SCAN run on Cu2AuSb (space group F-43m) finished: density of states within about 0.2 eV of the Fermi energy = 0.417 states/eV per atom, average band velocity magnitude at EF = 5.308 10⁵ m/s
DFT (r2SCAN) run on Co2Si (space group P63/mmc), at 6 GPa finished: density of states within about 0.2 eV of the Fermi energy = 0.723 states/eV per atom
DFT-PBEsol run on MgZnTe2 (space group R-3m) finished: density of states within about 0.2 eV of the Fermi energy = 0.278 states/eV per atom, average band velocity magnitude at EF = 4.468 10⁵ m/s
revTPSS run on Ni2PCl (space group P3m1) finished: density of states within about 0.2 eV of the Fermi energy = 0.933 states/eV per atom, average band velocity magnitude at EF = 1.431 10⁵ m/s, spin polarization ratio near the Fermi energy = -59.22 %, largest local spin magnetic moment μ_spin = 0.646 μ_B